Task: estimate the RPBE//rev-vdW-DF2 result for CH3C(CH2)NH(a) → CH3C(CH2)N(a) + H(a) on the Cu(111) facet.
Answer: Ea from the adsorbed reactant 1.81 eV

Task: estimate the optB88-vdW//rev-vdW-DF2 result for dissociation of adsorbed CH3C(C)CH2 into adsorbed CH3C(C)CH and an adsorbed H atom on Al-terminated γ-TiAl(110) (remark: not checked against measurements).
Answer: surface reaction energy ΔE, each adsorbate in its own cell -0.41 eV

Q: What does PBEsol (partly with r2SCAN force constants) + T-matrix and Boltzmann transport give for a Pt substitutional on C in 3C-SiC (q = +1, 1 unpaired spin, defect density 1e20 cm⁻³, without phonon-carrier scattering) (remark: the same calculation in r2SCAN missed its lab check on dopants that give free carriers; leaves out scattering by the defect's spin or reorientation; from a small supercell, whose images affect the defect strongly; rough, as it relaxed to another structure than r2SCAN's; that move may be an artifact of one k-point; rough, as its distortion may be an artifact of one k-point)?
A: The average defect scattering rate of 2 THz phonons from mass contrast alone is 5.7 ns⁻¹, the average defect scattering rate of 3 THz phonons from mass contrast alone is 96 ns⁻¹, the average defect scattering rate of 4 THz phonons from mass contrast alone is 820 ns⁻¹, the average defect scattering rate of 6 THz phonons from mass contrast alone is 110 ns⁻¹, the average defect scattering rate of 8 THz phonons from mass contrast alone is 65 ns⁻¹ and the average defect scattering rate of 12 THz phonons from mass contrast alone is 95 ns⁻¹.

Task: estimate the B2GP-PLYP-D3(BJ)//ωB97X-D3(BJ) result for the gas-phase dissociative ionization e⁻ + SiEtF → SiF + C2H5⁺ + 2 e⁻ (remark: not checked against measurements).
Answer: reaction threshold energy from thermochemistry at 0 K 11.03 eV

Task: estimate the DFT-r2SCAN result for near-interface N vacancy in Al2O3/GaN(0001) (depth 6.1 Å in GaN, interface 2 = N-polar (000-1) GaN meeting Al2O3, 4 Ga nearest neighbours) (remark: one site in one model; shallow levels aren't counted).
Answer: thermodynamically stable charge state for EF at the GaN valence band maximum 3 e and q(EF = E_CBM), GaN 1 e

Q: What does transition-state theory on rev-vdW-DF2//r2SCAN+rVV10 give for dicarbonyl(cyclopentadienyl)cobalt adsorbed on clean TiN(100) (supercell area of 1.16 nm²) (remark: not checked against measurements; the adsorbed molecule has a nearly broken bond)?
A: The Arrhenius E_des for intact molecular desorption at 250 °C is 1.85 eV, the decadic logarithm of the molecular desorption rate constant in s⁻¹ at 150 °C is -4.6, the decadic logarithm of the molecular desorption rate constant in s⁻¹ at 250 °C is -0.4, the decadic logarithm of the molecular desorption rate constant in s⁻¹ at 350 °C is 2.5 and the decadic logarithm of the molecular desorption rate constant in s⁻¹ at 450 °C is 4.5.

Q: What does RPBE//rev-vdW-DF2 give for the reaction CHNH* → CH* + NH* on Ni-terminated δ-Ni2Si(100) (axes b < a < c) (remark: not checked against measurements)?
A: The surface reaction energy ΔE, each adsorbate in its own cell is 0.63 eV.

Task: estimate the r2SCAN-D4//ωB97X-D3(BJ) result for the gas-phase dissociation SnFBr2 → SnFBr + Br (remark: not checked against measurements).
Answer: bond dissociation energy at 0 K 1.50 eV

Q: What does scalar-relativistic ωB97M-V give for a two-atom system of uncharged He and Sn in free space (lowest-energy electronic solution found, head-on encounter, energy as ECM) (remark: not checked against measurements)?
A: The minimum internuclear distance at a collision energy of 1 eV is 1.775 Å, the minimum internuclear distance at a collision energy of 3 eV is 1.487 Å, the minimum internuclear distance at a collision energy of 10 eV is 1.192 Å, the minimum internuclear distance at a collision energy of 30 eV is 0.940 Å, the minimum internuclear distance at a collision energy of 100 eV is 0.671 Å and the minimum internuclear distance at a collision energy of 300 eV is 0.456 Å.

Task: estimate the r2SCAN+rVV10 result for antipolar orthorhombic Pbca HfO2 with 1.56% uncompensated O vacancies on the O sites (pseudomorphic to the polar phase's (111) plane biaxially strained by +2%, adopting its own minimum-energy orientation, Hf32O63 cell).
Answer: effective CN of Hf 6.7, mean bond length around Hf 2.147 Å, effective CN of O 3.4 and mean bond length around O 2.146 Å

Q: What does DFT-PBEsol give for Ru_1 on Mo(211) (remark: the same calculation in r2SCAN+rVV10 missed its lab check on metal adatoms)?
A: The adatom adsorption energy, E_ads = E(slab+atom) − E(slab) − E(atom) is -7.361 eV.

Q: What does r2SCAN on PBEsol geometries give for randomly distributed Si_Ti substitutional defects in TiC (titanium carbide) in Fm-3m (concentration 6% on the titanium sublattice, 2.9 per 100 sites overall)?
A: The density of states at the Fermi level is 0.13 states/(eV atom).

Task: estimate the r2SCAN+rVV10 result for a surface O atom (bonded to Hf, and to C of the adsorbate; accepting an H bond from O; 1.7 Å below the adsorbate-free surface's top heavy atom) beside intact adsorbed CF3COOH on a-HfO2 with OH coverage of 6.7 nm⁻² (coverage 0.84 × 10¹⁴ cm⁻²) (remark: one small patch, and a learned potential made the glass; at best metastable, as a reacted form is lower; a bond of the surface opens).
Answer: O-Hf bond distance 2.11 Å, r(O_surf–C_ads) 1.37 Å and length of the hydrogen bond accepted from oxygen, measured between H and the acceptor 1.61 Å

Task: estimate the transition-state theory on optB88-vdW//r2SCAN+rVV10 (no better than guessing on published processes) result for the initial uptake of pentakis(dimethylamido)tantalum after the inhibitor aniline (100 Pa; a full layer wherever it stays) on bare Ru(0001) versus amorphous SiO2 with 4.1 OH per nm² (precursor at 10 Pa) (remark: r2SCAN+rVV10 missed its lab check on sticking probabilities; first steps on ideal surfaces, not a film's selectivity; one patch of a glass that a learned potential made; the slab has a lower form; this approach missed its lab check on selectivity; uptake on Ru(0001) may be too high).
Answer: log10 of the uptake selectivity for Ru(0001) over SiO2 (ratio of rates) at 150 °C -4.0, log10 of the uptake selectivity for Ru(0001) over SiO2 (ratio of rates) at 250 °C -5.2 and log10 of the uptake selectivity for Ru(0001) over SiO2 (ratio of rates) at 350 °C -5.9

Task: estimate the optB88-vdW//rev-vdW-DF2 result for *Al(CH3)2ClF → *Al(CH3)2F + *Cl on the Al/Ir-terminated IrAl(110) facet (remark: this method puts whole depositions too far uphill).
Answer: surface reaction energy ΔE, each adsorbate in its own cell -0.46 eV

Task: estimate the RPBE on r2SCAN geometries result for slip by 1/2[1-10] on the (110) plane in TaC (tantalum carbide) in Fm-3m (ε⊥ = +3% (tension positive), energies as enthalpies at the resulting constant normal stress) (remark: not checked against measurements).
Answer: unstable stacking fault energy γ_usf with relaxation only normal to the slip plane 801 mJ/m²